Calculated properties

With mTASK, we obtain for monoclinic VRb$_{2}$Br$_{4}$I$_{2}$ in C2/m a net moment of 0.1 μB per atom.
With mBEEF, we obtain for A15 AlV$_{3}$ (uniaxial strain ∥ [110]: +1.5%) (remark: doubtful: the cell isn't fully relaxed) a net moment of 0.4 μB per atom.
With HSE06, we obtain for tetragonal NdTeSe$_{2}$O in P4/nmm a net moment of 0.6 μB per atom.
Calculations on tetragonal Au$_{2}$Ni$_{4}$MnMgN$_{2}$ in I4/mmm (-3% biaxial strain parallel to (100), zero out-of-plane strain) with LDA (remark: not the ground state) yield a net moment of 0.3 μB per atom.